DFT results

crystal	system	method	remark	Si 2p binding energy relative to the Si valence band maximum, calibrated to one measured line [eV]
SiO2 on Si(001) (model 2)	mean line of the regular Si atoms inside the amorphous SiO2 in a stack	PBEsol ΔSCF on HSE06 geometries	one small model of the interface; includes this model's interface dipole	103.42